Calculated properties

WC run on CrB-type scandium monosilicide, (100) biaxial strain, ε = +1% finished: near-Fermi-level density of states (DOS, window half-width ≈ 0.2 eV) = 0.540 states/eV per atom, average Fermi velocity = 4.194 10⁵ m/s, energy relative to the unstrained structure = 2.555 meV atom⁻¹, average in-plane stress (σxx + σyy)/2 (tensile > 0) = 2.133 GPa
r2SCAN+SOC run on tetragonal Ba2IrO4 (barium iridium oxide) in I4/mmm, (001) biaxial strain, ε = -1% finished: near-Fermi-level density of states (DOS, window half-width ≈ 0.2 eV) = 0.419 states/eV per atom, energy relative to the unstrained structure = 2.899 meV atom⁻¹, average in-plane stress (σxx + σyy)/2 (tensile > 0) = -3.144 GPa
DFT (LDA) run on hexagonal iron monosilicide (FeSi) in P63/mmc, wurtzite-type initial configuration finished: near-Fermi-level density of states (DOS, window half-width ≈ 0.2 eV) = 1.261 states/eV per atom, average Fermi velocity = 2.302 10⁵ m/s, degree of spin polarisation around EF = -41.95 %, largest on-site spin moment = 1.026 μB
TM run on MoCo4Pt in F-43m (remark: doubtful) finished: near-Fermi-level density of states (DOS, window half-width ≈ 0.2 eV) = 1.456 states/eV per atom, degree of spin polarisation around EF = -57.20 %, largest on-site spin moment = 1.500 μB
r2SCAN+rVV10 run on orthorhombic Ni2PtAl3 intermetallic in Cmmm, in the Ru2PtAl3 lattice finished: near-Fermi-level density of states (DOS, window half-width ≈ 0.2 eV) = 0.402 states/eV per atom
DFT (r2SCAN) run on Mn2Fe3Zn3 in Pmmm finished: near-Fermi-level density of states (DOS, window half-width ≈ 0.2 eV) = 0.563 states/eV per atom, degree of spin polarisation around EF = -50.48 %, largest on-site spin moment = 3.475 μB
DFT (LDA) run on tetragonal Ni3AlSi2 (nickel aluminum silicide) in P4/mmm, P = 2.5 GPa finished: near-Fermi-level density of states (DOS, window half-width ≈ 0.2 eV) = 0.258 states/eV per atom
HSE06+D3(BJ) run on NbPt2Se3Te3 in P3m1 finished: near-Fermi-level density of states (DOS, window half-width ≈ 0.2 eV) = 0.309 states/eV per atom
PBEsol+SOC run on cubic TiCo4Cu intermetallic in F-43m finished: near-Fermi-level density of states (DOS, window half-width ≈ 0.2 eV) = 1.340 states/eV per atom, largest on-site spin moment = 1.048 μB, maximum absolute local orbital moment = 0.065 μB
hybrid DFT (HSE06) run on UPt2 in Cmcm finished: near-Fermi-level density of states (DOS, window half-width ≈ 0.2 eV) = 0.493 states/eV per atom, degree of spin polarisation around EF = 1.33 %, largest on-site spin moment = 1.960 μB
DFT (r2SCAN) run on CaGe2P2 in R-3m, +1.6% biaxial strain in the (0001) plane finished: near-Fermi-level density of states (DOS, window half-width ≈ 0.2 eV) = 0.057 states/eV per atom, energy relative to the unstrained structure = 4.842 meV atom⁻¹, average in-plane stress (σxx + σyy)/2 (tensile > 0) = 2.418 GPa
vdW-DF-cx run on tetragonal RuMo2SiN2 in P4mm finished: near-Fermi-level density of states (DOS, window half-width ≈ 0.2 eV) = 0.810 states/eV per atom